First-principles data

At the r2SCAN+rVV10 level, Ni$_{10}$Na$_{3}$O$_{20}$ in No. 2 (remark: the magnetic order is undecided) shows a magnetic moment per atom of 0.0 μ_B/atom.

At the r2SCAN meta-GGA level, VFe$_{2}$O$_{5}$ in No. 2 shows a computed band gap E$_{g}$ of 0.4 eV.